{"compound": "Ba2PtCu", "space_group": "R3m", "method": "optB86b-vdW", "atomic volume [Å3/atom]": 35.2}